| Compound | Space group | System | Theory | Remark | Surface energy σ [J/m^2] | lab value |
|---|---|---|---|---|---|---|
| TaGe2 | P6222 | (0001) surface, 11.2 Å film | AM05 | doubtful: it includes the strain energy of another functional's geometry | 2.0 | - |
| FeB-type TiSi | #62 | (100)-oriented surface, film 9.7 angstroms in thickness | DFT (PBEsol) | - | 2.6 | - |
| MgSiSb2 | #33 | (010)-oriented surface, film 13.5 angstroms in thickness | DFT (r2SCAN) | doubtful: it includes the strain energy of another functional's geometry | 0.5 | - |
| rock-salt TiC | Fm-3m | (001) surface, 12.9 Å film | DFT (PBE) | - | 1.7 | TiC (Fm-3m): mean surface energy = 1.19 J/m² (face) |
| SnS | #62 | (010)-oriented surface, film 4.0 angstroms in thickness | DFT (PBEsol) | - | 0.3 | - |
| ordered Mg0.5Cd0.5S0.5Se0.5 | #156 | (11-20)-oriented surface, film 4.2 angstroms in thickness | DFT (PBEsol) | - | 0.4 | - |
| InAlN2 | P3m1 | (11-20) surface, 8.3 Å film | DFT (PBE) | - | 1.3 | - |
| MnNiAl2 | #123 | (110)-oriented surface, film 3.9 angstroms in thickness | PET-OMat-S (machine-learned potential) | - | 1.7 | - |
| CoFe | #166 | (11-20)-oriented surface, film 8.7 angstroms in thickness | DFT (PBEsol) | - | 2.8 | - |
| AlAs | - | (110)-oriented surface, film 10.1 angstroms in thickness | DFT (PBEsol) | - | 0.8 | - |
| wurtzite ZnS | - | (11-20)-oriented surface, film 5.8 angstroms in thickness | DFT (PBEsol) | doubtful: it includes the strain energy of another functional's geometry | 0.6 | - |
| MgSiN2 | P3m1 | (11-20) surface, 6.2 Å film | DFT (PBE) | - | 0.9 | - |